Calculated properties

* Al2O3 (R-3c, no. 167), corundum prototype, 1D strain along the normal to (0001), transverse lattice vectors frozen: RPBE (remark: past the first instability in r2SCAN) true tensile stress (at 21% tensile strain) 43.8 GPa
* Ni (Fm-3m, no. 225), under [110] uniaxial tensile stress: PBEsol true tensile stress (at 1% tensile strain) 2.77 GPa, true tensile stress (at 2.5% tensile strain) 6.11 GPa, true tensile stress (at 5% tensile strain) 9.78 GPa, true tensile stress (at 6.2% tensile strain) 10.8 GPa, true tensile stress (at 7.5% tensile strain) 11.5 GPa, true tensile stress (at 8.5% tensile strain) 11.5 GPa
* HfO2 (P2_1/c, no. 14), baddeleyite, a < b < c, β = 100°, uniaxial strain perpendicular to (010), transverse lattice vectors fixed: RPBE true tensile stress (at 9% tensile strain) 13.4 GPa
* C (Fd-3m, no. 227), uniaxial tension along [111] superimposed on a constant hydrostatic pressure of 8 GPa, other stress components relaxed, stress and strain relative to the hydrostatic state: RPBE true tensile stress (at 13.1% tensile strain) 87.0 GPa, true tensile stress (at 13.8% tensile strain) 86.9 GPa, true tensile stress (at 14.4% tensile strain) 86.0 GPa, true tensile stress (at 15% tensile strain) 81.0 GPa
* GaN (P6_3mc, no. 186), ordered alloy with scandium at a site fraction x = 1/4 on the gallium sublattice, wurtzite-type, uncharged Ga3ScN4 cell in space group P3m1 with full (0001) monolayers of Sc, [0001] tensile loading with all other stresses relaxed to zero: r²SCAN true tensile stress (at 15% tensile strain) 30.5 GPa, true tensile stress (at 16.2% tensile strain) 30.2 GPa, true tensile stress (at 17.5% tensile strain) 29.4 GPa
* Mo (Im-3m, no. 229), under [210] uniaxial tensile stress: r²SCAN true tensile stress (at 13.4% tensile strain) 27.1 GPa, true tensile stress (at 15% tensile strain) 26.8 GPa, true tensile stress (at 17.5% tensile strain) 24.8 GPa
* W (Im-3m, no. 229), under [111] uniaxial tensile stress: r²SCAN true tensile stress (at 15% tensile strain) 33.7 GPa, true tensile stress (at 17.5% tensile strain) 37.0 GPa, true tensile stress (at 20% tensile strain) 39.7 GPa, true tensile stress (at 22.5% tensile strain) 41.8 GPa, true tensile stress (at 25% tensile strain) 42.9 GPa, true tensile stress (at 27.5% tensile strain) 42.2 GPa
* AlN (P63mc), ordered alloy with As on 1 of 8 N sites, wurtzite structure, neutral Al8N7As cell of symmetry P3m1, in tension along [0001], other stresses relaxed: r²SCAN true tensile stress (at 1% tensile strain) 3.08 GPa, true tensile stress (at 2.5% tensile strain) 7.64 GPa, true tensile stress (at 5% tensile strain) 15.0 GPa, true tensile stress (at 7.5% tensile strain) 21.5 GPa, true tensile stress (at 8.8% tensile strain) 24.3 GPa, true tensile stress (at 10% tensile strain) 26.7 GPa
* TiSi2 (Fddd, no. 70), C54 cell with b < a < c, [110] tension with full relaxation of lateral and shear stresses: RPBE true tensile stress (at 1% tensile strain) 2.60 GPa, true tensile stress (at 2.5% tensile strain) 6.20 GPa, true tensile stress (at 5% tensile strain) 11.3 GPa, true tensile stress (at 7.5% tensile strain) 15.4 GPa, true tensile stress (at 10% tensile strain) 18.3 GPa, true tensile stress (at 12.5% tensile strain) 20.3 GPa
* Ru (P6_3/mmc, no. 194), uniaxial tension along [2-1-10] superimposed on a constant hydrostatic pressure of 4 GPa, other stress components relaxed, stress and strain relative to the hydrostatic state: RPBE true tensile stress (at 1% tensile strain) 4.59 GPa, true tensile stress (at 2.5% tensile strain) 10.7 GPa, true tensile stress (at 5% tensile strain) 19.1 GPa, true tensile stress (at 7.5% tensile strain) 24.8 GPa, true tensile stress (at 10% tensile strain) 28.2 GPa, true tensile stress (at 12.5% tensile strain) 29.0 GPa
* GaAs (F-43m), in tension along [221], other stresses relaxed: PBEsol true tensile stress (at 1% tensile strain) 1.19 GPa, true tensile stress (at 2.5% tensile strain) 2.89 GPa, true tensile stress (at 5% tensile strain) 5.48 GPa, true tensile stress (at 7.5% tensile strain) 7.69 GPa, true tensile stress (at 10% tensile strain) 9.54 GPa, true tensile stress (at 12.5% tensile strain) 11.0 GPa
* NbN (Fm-3m, no. 225), under [110] uniaxial tensile stress: RPBE (remark: in r2SCAN the structure is unstable, or nearly so, even before it's strained) true tensile stress (at 1% tensile strain) 2.17 GPa, true tensile stress (at 2.5% tensile strain) 5.80 GPa, true tensile stress (at 5% tensile strain) 10.3 GPa, true tensile stress (at 6.2% tensile strain) 12.0 GPa, true tensile stress (at 6.9% tensile strain) 12.3 GPa, true tensile stress (at 7.5% tensile strain) 12.2 GPa
* MoSi2 (I4/mmm, no. 139), C11b structure, uniaxial tension along [001], all other stress components relaxed: PBEsol true tensile stress (at 1% tensile strain) 4.70 GPa, true tensile stress (at 2.5% tensile strain) 11.0 GPa, true tensile stress (at 5% tensile strain) 19.6 GPa, true tensile stress (at 7.5% tensile strain) 25.8 GPa
* MoS2 (P6_3/mmc, no. 194), 2H polytype, [2-1-10] uniaxial tension, all other stress components zero: r2SCAN+rVV10 true tensile stress (at 1% tensile strain) 2.06 GPa, true tensile stress (at 2.5% tensile strain) 4.87 GPa, true tensile stress (at 5% tensile strain) 8.82 GPa, true tensile stress (at 7.5% tensile strain) 12.0 GPa, true tensile stress (at 10% tensile strain) 14.5 GPa, true tensile stress (at 12.5% tensile strain) 16.2 GPa
* Pd (Fm-3m), in tension along [110], other stresses relaxed: r²SCAN (remark: a lower, probably false magnetic state was set aside; run without spin, though a magnetic state lies lower at the highest stress) true tensile stress (at 8.1% tensile strain) 3.53 GPa, true tensile stress (at 8.8% tensile strain) 3.67 GPa, true tensile stress (at 9.4% tensile strain) 3.78 GPa, true tensile stress (at 10% tensile strain) 3.80 GPa, true tensile stress (at 10.6% tensile strain) 3.77 GPa, true tensile stress (at 11.2% tensile strain) 3.62 GPa
* LiTaO3 (R3c, no. 161), LiNbO3-type crystal, [10-11] tensile test, cell otherwise free to relax: r²SCAN true tensile stress (at 12.5% tensile strain) 14.2 GPa
* SiO2 (P3_121, no. 152), trigonal α-quartz lattice, stretched along [2-1-10], other strains unconstrained: RPBE true tensile stress (at 1% tensile strain) 0.91 GPa, true tensile stress (at 1.75% tensile strain) 1.63 GPa, true tensile stress (at 2.5% tensile strain) 2.45 GPa, true tensile stress (at 3.8% tensile strain) 4.03 GPa, true tensile stress (at 5% tensile strain) 5.71 GPa, true tensile stress (at 5.6% tensile strain) 6.62 GPa
* Al (Fm-3m, no. 225), under [100] uniaxial tensile stress: r²SCAN (remark: past the first instability in r2SCAN) true tensile stress (at 20% tensile strain) 13.2 GPa, true tensile stress (at 22.5% tensile strain) 14.1 GPa, true tensile stress (at 25% tensile strain) 14.7 GPa, true tensile stress (at 27.5% tensile strain) 15.1 GPa, true tensile stress (at 30% tensile strain) 15.3 GPa, true tensile stress (at 32.5% tensile strain) 15.3 GPa
* Ge (Fd-3m, no. 227), uniaxial tension along [111] superimposed on a constant hydrostatic pressure of 4 GPa, other stress components relaxed, stress and strain relative to the hydrostatic state: RPBE true tensile stress (at 1% tensile strain) 1.35 GPa, true tensile stress (at 2.5% tensile strain) 3.35 GPa, true tensile stress (at 5% tensile strain) 6.38 GPa, true tensile stress (at 7.5% tensile strain) 9.08 GPa, true tensile stress (at 10% tensile strain) 11.2 GPa, true tensile stress (at 12.5% tensile strain) 12.8 GPa
* Si (Fd-3m, no. 227), ordered alloy with carbon at a site fraction x = 1/32 on the silicon sublattice, charge-neutral Si31C cell with I-43m symmetry, under [111] uniaxial tensile stress, remaining stresses zero: r²SCAN true tensile stress (at 1% tensile strain) 2.00 GPa, true tensile stress (at 2.5% tensile strain) 4.90 GPa, true tensile stress (at 5% tensile strain) 9.41 GPa, true tensile stress (at 7.5% tensile strain) 13.4 GPa, true tensile stress (at 10% tensile strain) 16.7 GPa, true tensile stress (at 12.5% tensile strain) 19.2 GPa
* Rh (Fm-3m, no. 225), relaxed [111] tensile loading at a fixed hydrostatic pressure of −2 GPa, stress and strain measured from equilibrium at that pressure: PBEsol (remark: past the first instability in r2SCAN) true tensile stress (at 10% tensile strain) 33.4 GPa, true tensile stress (at 12.5% tensile strain) 37.0 GPa, true tensile stress (at 15% tensile strain) 39.3 GPa, true tensile stress (at 17.5% tensile strain) 40.7 GPa, true tensile stress (at 20% tensile strain) 41.3 GPa, true tensile stress (at 22.5% tensile strain) 41.1 GPa
* InP (F-43m, no. 216), uniaxial strain ⊥ (100), zero transverse strain: RPBE true tensile stress (at 18% tensile strain) 11.2 GPa, true tensile stress (at 21% tensile strain) 12.4 GPa, true tensile stress (at 24% tensile strain) 13.4 GPa, true tensile stress (at 27% tensile strain) 14.2 GPa, true tensile stress (at 30% tensile strain) 14.7 GPa, true tensile stress (at 33% tensile strain) 15.1 GPa
* TaN (P-6m2, no. 187), WC-type crystal, [0001] tensile test, cell otherwise free to relax: r²SCAN (remark: past the first instability in r2SCAN) true tensile stress (at 32.5% tensile strain) 121.0 GPa, true tensile stress (at 35% tensile strain) 119.6 GPa, true tensile stress (at 37.5% tensile strain) 116.6 GPa
* SiC (P6_3mc, no. 186), 4H polytype, uniaxial strain perpendicular to (11-20), fixed lateral lattice parameters: r²SCAN true tensile stress (at 18% tensile strain) 54.3 GPa, true tensile stress (at 21% tensile strain) 57.1 GPa, true tensile stress (at 24% tensile strain) 58.6 GPa, true tensile stress (at 27% tensile strain) 59.0 GPa, true tensile stress (at 30% tensile strain) 58.6 GPa, true tensile stress (at 33% tensile strain) 57.4 GPa
* TiN (Fm-3m, no. 225), uniaxial strain ⊥ (100), zero transverse strain: r²SCAN (remark: past the first instability in r2SCAN) true tensile stress (at 9% tensile strain) 32.8 GPa, true tensile stress (at 12% tensile strain) 36.4 GPa, true tensile stress (at 15% tensile strain) 37.5 GPa, true tensile stress (at 18% tensile strain) 36.9 GPa, true tensile stress (at 21% tensile strain) 35.4 GPa
* Ir (Fm-3m), in tension along [111], other stresses relaxed: RPBE true tensile stress (at 1% tensile strain) 5.71 GPa, true tensile stress (at 2.5% tensile strain) 13.5 GPa, true tensile stress (at 5% tensile strain) 24.3 GPa, true tensile stress (at 7.5% tensile strain) 32.8 GPa
* Ti (P6_3/mmc, no. 194), under [10-10] uniaxial tensile stress: RPBE (remark: in r2SCAN the structure is unstable, or nearly so, even before it's strained; sensitive to the electronic smearing) true tensile stress (at 15% tensile strain) 10.2 GPa, true tensile stress (at 17.5% tensile strain) 10.9 GPa, true tensile stress (at 20% tensile strain) 11.2 GPa, true tensile stress (at 22.5% tensile strain) 11.2 GPa, true tensile stress (at 25% tensile strain) 10.7 GPa